Task: estimate the PBEsol ΔSCF on r²SCAN+rVV10 geometries result for an F atom (bonded to Zn and In of the surface) of reacted HF (split into F (on In and Zn) and H (on O)) on bare amorphous InGaZnO4 (coverage 0.86 per nm²) (remark: not checked against measurements; one small patch, and a learned potential made the glass; other products may be lower).
Answer: F 1s BE shift (reference: F attached to H in HF vapor) -3.70 eV

Q: What does HSE06 ΔSCF give for an O atom (bonded to 2 Al at 1.94 to 2.06 Å and 2 Ga at 1.94 to 2.02 Å; 0.7 Å into the amorphous Al2O3 from the interface) in a stack of a-Al2O3 on (-201)-oriented β-Ga2O3 (remark: atoms' shifts narrowly missed their lab check; one small model of the interface; the glass has partly ordered; includes this model's interface dipole)?
A: The O 1s CLS vs. the average BE in the β-Ga2O3 interior is 0.05 eV.

Task: estimate the CCSD(T)//ωB97X-D3(BJ) result for the gas-phase dissociative ionization e⁻ + ZnMeEt → ZnMe⁺ + C2H5 + 2 e⁻ (remark: not checked against measurements).
Answer: E_th (thermochemical, 0 K) 10.24 eV

Q: What does transition-state theory on rev-vdW-DF2//r²SCAN+rVV10 give for the reaction Ru(EtCp)(dmpd) → Ru(EtCp)* + dmpd* (Ru(EtCp)(dmpd) = (2,4-dimethylpentadienyl)(ethylcyclopentadienyl)ruthenium) at a full inhibitor layer of acetylacetone (enol) (bound by Hacac → C5H7O2* + ½ H2; 3.4 per nm²), less one molecule per cell, on pristine (100) surface of TiN (supercell area 1.78 nm², p_gas = 10 Pa) (remark: not checked against measurements; from a constrained structure, not a true saddle; with estimated vibrations)?
A: The log10 of the reaction probability at 250 °C is -52.9.

Task: estimate the r²SCAN ΔSCF on r²SCAN+rVV10 geometries result for a surface Si atom (bonded to 2 Co and Si, and to O of the adsorbate; 0.2 Å above the adsorbate-free surface's top heavy atom; one of 2 alike) beside reacted O2 (split into 2 × O (on Si)) on bare CoSi2(111), ending in a Si-Co-Si trilayer (coverage 0.91 per nm²) (remark: its lab check passed, but had no case like this; other products may be lower).
Answer: Si 2p3/2 binding energy (referenced to the Fermi level, calibrated to one measured line) 99.23 eV, ΔE_B(Si 2p3/2) relative to the substrate line -0.16 eV, Si 2p3/2 initial-state shift vs. the substrate line -0.06 eV and screening component of the substrate-referenced silicon 2p3/2 binding-energy shift -0.10 eV

Q: What does scalar-relativistic CCSD(T) give for the isolated neutral F–Al diatomic system (lowest-energy state found, with respect to the isolated atoms) (remark: not checked against measurements)?
A: The V(r = 0.1 Å) is 8853.7 eV, the V(r = 0.125 Å) is 6217.2 eV, the V(r = 0.15 Å) is 4598.4 eV, the V(r = 0.2 Å) is 2777.4 eV, the V(r = 0.25 Å) is 1791.3 eV and the V(r = 0.3 Å) is 1192.3 eV.

Q: What does r²SCAN-D4//ωB97X-D3(BJ) give for the gas-phase protolysis Pt(CH2CHCH2)2 + CH3OH → Pt(CH2CHCH2)(CH3O) + CH3CHCH2 (remark: the same calculation in ωB97M-V missed its lab check on transition metals' reaction enthalpies)?
A: The 298 K reaction enthalpy is 55.6 kJ mol⁻¹.

Task: estimate the HSE06 hybrid DFT result for a complex of a Ga-site vacancy and a Mg atom occupying a Ga lattice site in wurtzite gallium nitride (charge -1, spin 3/2, about C1 symmetry, nucleus: Ga with 4 N at 1.93 to 1.95 Å, 3.85 Å from the atom with the most spin) (remark: the isotropic part lacks core polarization).
Answer: A_iso(⁶⁹Ga) -33.0 MHz and Ga-69 dipolar hyperfine constant A_dip (A∥ = A_iso + 2A_dip) -0.41 MHz

Task: estimate the r²SCAN+rVV10 result for the reaction CH3* + H* → CH4(g) (recombinative desorption) at facing atoms of two dimer rows (Ge-CH3 and Ge-H) on otherwise H-passivated Si(001)-2×1 surface (2.36 nm² surface cell).
Answer: TS distance between the C and H atoms that become bonded 1.44 Å, TS bond length of the Ge–C bond that is cleaved 2.53 Å, TS bond length of the Ge–H bond that is cleaved 1.79 Å and lower bound on the imaginary mode frequency at the first-order saddle point 1039 cm^-1

Q: What does r2SCAN meta-GGA give for a complex of a N-site vacancy and a B atom occupying a Si lattice site in β-silicon nitride in P6_3/m, #176 (charge state 0, at the N site with 3 Si neighbors at 1.73 Å) (remark: the vacancy's electrons may be shared out unevenly)?
A: The mean Bader charge on 2 N atoms at 3.7 Å from the defect centre is -2.31 e, the net Bader charge of one nitrogen atom located 3.8 Å from the centre of the defect is -2.32 e and the net Bader charge of one nitrogen atom located 3.9 Å from the centre of the defect is -2.31 e.

Q: What does harmonic transition-state theory on RPBE//rev-vdW-DF2 give for the dissociation of adsorbed COOH into adsorbed COH and O on Mo(111)?
A: The log10 of the forward rate coefficient in s⁻¹ at 200 °C is 0.7, the log10 of the forward rate coefficient in s⁻¹ at 300 °C is 2.9, the log10 of the forward rate coefficient in s⁻¹ at 400 °C is 4.3 and the log10 of the backward rate constant in site⁻¹ s⁻¹ at 300 °C and unit coverages is -0.2.

Task: estimate the LAK on r²SCAN geometries result for a Zn atom (bonded to 4 O; 3.92 Å from the defect) at an O vacancy (charge +2; the missing O was bonded to 3 In and 1 Ga; nearest metals Ga at 2.1 Å, In at 2.5 Å, In at 2.5 Å, In at 2.7 Å and In at 3.3 Å) in amorphous InGaZnO_x (In/Ga/Zn molar ratio 3/1/1) (remark: such values missed their lab check; a learned potential made the glass).
Answer: ⁶⁷Zn quadrupole coupling C_Q (eQV_zz/h) -34.8 MHz

Task: estimate the r2SCAN meta-GGA result for an O vacancy holding one H in amorphous Ga-Zn oxide (Ga:Zn = 5:1) (24 sites able to capture electrons sampled, E_F − E_CBM = 0) (remark: a learned potential made the glass; not checked against measurements).
Answer: fraction of sites with thermodynamically stable charge state +1 83 % and fraction of sites with thermodynamically stable charge state -1 17 %

Q: What does HSE06 hybrid DFT give for an Ag atom occupying a Zn lattice site in zinc-blende ZnSe in F-43m, #216?
A: The zero-phonon line (ZPL) for electron capture at q = 0 is 1.94 eV, the E_rel (e⁻ capture at q = 0) is 0.18 eV, the mean phonon energy E_ph for capture of an electron by the 0 charge state is 24 meV, the Huang–Rhys factor S (lower bound, electron capture, q = 0) is 7.3, the classical energy barrier to non-radiative electron capture by the defect in charge state 0 is 4.42 eV and the photoluminescence peak energy for radiative recombination of a conduction-band electron with the defect in charge state 0 is 1.76 eV.

Task: estimate the DFT (PBEsol) result for a Mo monomer on Ir(110) (remark: the same calculation in r2SCAN+rVV10 missed its lab check on barriers).
Answer: minimum activation energy for surface diffusion by hopping 0.862 eV, E_d (hopping, second easiest direction) 1.909 eV and E_a (exchange mechanism, adatom with surface atom) 0.933 eV

Task: estimate the binary-encounter-Bethe (BEB) theory on Hartree-Fock orbitals with an ωB97M-V threshold result for gaseous GeMeI3 (name: triiodo(methyl)germane) (remark: not checked against measurements).
Answer: peak total electron-impact ionisation cross-section 21.2 Å² and peak position of the electron-impact ionization cross section 56 eV

Task: estimate the r²SCAN+rVV10 result for CO2 adsorbed on amorphous Al2O3 with 7.2 F per nm² (coverage 0.90 per nm², intact) (remark: one small patch, and a learned potential made the glass; the surface is metastable, as it has a lower form).
Answer: net atoms-in-molecules (Bader) charge on the adsorbate 0.01 e and vacuum level shift upon adsorption -0.58 eV

Q: What does ωB97M-V//r²SCAN+rVV10 with a CCSD(T) cluster correction give for the etch step (*O)3Si(OH) + HF(g) + HF(g) → (*O)2SiF(OH) + *OH + HF(g) (HF breaking the Si-O back bond, with a second HF as the proton's relay) on amorphous SiO2 (4.1 OH/nm²) (at one SiO₄ unit with initial-state Si–O distances of 1.60, 1.63, 1.64 and 1.64 Å, lateral cell area 1.45 nm²) (remark: r2SCAN+rVV10 missed its lab check on barriers; one patch of a glass that a learned potential made; one site of one small amorphous model; the surface is metastable, as it has a lower form)?
A: The energy barrier from the adsorbed state is 1.21 eV, the saddle-point energy relative to the separated reactants is 0.34 eV and the activation energy of the reverse reaction, measured from the adsorbed products is 1.53 eV.

Task: estimate the r2SCAN meta-GGA result for the C interstitial in scandium monosilicide (ScSi) in Cmcm, #63 (remark: not checked against measurements).
Answer: relative formation energy of C (most stable site = 0) under extreme Sc-rich conditions, at which a native defect forms at no energy cost 1.40 eV, relative formation energy of C (most stable site = 0) under extreme Si-rich conditions, at which a native defect forms at no energy cost 0.00 eV and E_f − E_f,min for C sites at mid-range chemical potentials 0.00 eV

Task: estimate the r²SCAN on HSE06 geometries result for a S atom occupying an O lattice site in bixbyite indium oxide in Ia-3, #206 (charge +3, spin 1/2, about C1 symmetry, nucleus: In with 5 O at 2.07 to 2.20 Å and 1 S at 2.61 Å, 2.61 Å from the atom with the most spin) (remark: this charge is never the stable one).
Answer: ¹¹⁵In nuclear quadrupole coupling constant 148 MHz and Voronoi spin population of the atom -0.004 electrons

Task: estimate the scalar-relativistic CCSD(T) result for the isolated neutral Ca–Bi diatomic system (lowest-energy state found, with respect to the isolated atoms) (remark: not checked against measurements).
Answer: V(r = 0.4 Å) 4401.7 eV, V(r = 0.45 Å) 3126.5 eV, V(r = 0.5 Å) 2290.1 eV, V(r = 0.6 Å) 1306.9 eV, V(r = 0.7 Å) 771.3 eV and V(r = 0.8 Å) 475.2 eV

Q: What does r²SCAN+rVV10 give for a freestanding HfO2 membrane with (101) faces and 8 cation layers, derived from the polar oIII polymorph (Pca2_1) (polar axis [001], no adsorbates) (remark: not checked against measurements; it may have no barrier to the lower form; only metastable)?
A: The mean d(M–O_2c) at the P⁻ surface is 1.98 Å, the avg. O Bader charge (bound to 2 cations, negative polar face) is -1.24 e, the mean d(M–O_3c) at the P⁻ surface is 2.12 Å and the avg. O Bader charge (bound to 3 cations, negative polar face) is -1.30 e.

Q: What does harmonic transition-state theory on rev-vdW-DF2 give for the reaction CH2CHCO* → CHCHCO* + H* on Ru(0001) (remark: this method missed its lab check on barriers)?
A: The log10 of the forward rate coefficient in s⁻¹ at 200 °C is 11.9, the log10 of the forward rate coefficient in s⁻¹ at 300 °C is 12.1, the log10 of the forward rate coefficient in s⁻¹ at 400 °C is 12.3 and the log10 of the backward rate constant in site⁻¹ s⁻¹ at 300 °C and unit coverages is 8.0.

Q: What does HSE06 on r²SCAN geometries give for diamond-structure Ge (Fd-3m) in which Sb replaces 0.781% of the atoms (N_Sb = 3.4×10²⁰ cm⁻³) (periodically doped with neutral impurities, r2SCAN cell parameters from before doping, excluding SOC, CB edge read at the L point) (remark: this method missed its lab check)?
A: The optical band gap widening of the undoped host with the same number of electrons in the rigid-band model is 0.358 eV, the rigid-band electron optical effective mass of the undoped host at equal carrier density is 0.146 m_e and the unscreened plasma energy E_p for an equal density of conduction electrons in the frozen band structure of the undoped crystal is 1.80 eV.